{"formula": "chalcopyrite CdSnSb2", "case": "(101) surface, terminated by a half layer of Cd over Sb and Cd and, on the other side, terminated by a half layer of Cd over Sb and Sn", "xc": "r2SCAN+rVV10", "averaged surface energy E_surf [J/m^2]": 0.61, "mean direction-averaged surface stress (tensile positive) [N/m]": 0.6}
{"formula": "ErRh2Si2", "sg": "I4/mmm, tetragonal", "case": "(001) surface, terminated by Er over Si and, on the other side, terminated by Si over 2 Rh", "xc": "DFT-r2SCAN", "averaged surface energy E_surf [J/m^2]": 1.72, "mean direction-averaged surface stress (tensile positive) [N/m]": -0.2}
{"formula": "CdSnAsP", "sg": "R3m, rhombohedral", "case": "(10-11) surface, terminated by a half layer of As over Sn and, on the other side, terminated by a half layer of As over Cd", "xc": "r2SCAN+rVV10", "averaged surface energy E_surf [J/m^2]": 0.89, "mean direction-averaged surface stress (tensile positive) [N/m]": 1.1}
{"formula": "HfRh4Zn3", "sg": "P4/mmm, tetragonal", "case": "(101) surface, terminated by a half layer of Rh over HfZn and, on the other side, terminated by a half layer of Rh over 2 Zn", "xc": "DFT-r2SCAN", "averaged surface energy E_surf [J/m^2]": 2.35, "mean direction-averaged surface stress (tensile positive) [N/m]": 1.8}